First-principles data

Crystal, Symmetry, System, Method, Wavenumber of the lowest-lying optical phonon at the Brillouin zone centre (negative if imaginary) [1/cm]
Sn2Ni2ScLa, "P-3m1, no. 164", +2.25% shear strain between [11-20] and [0001], DFT-r2SCAN, 88.47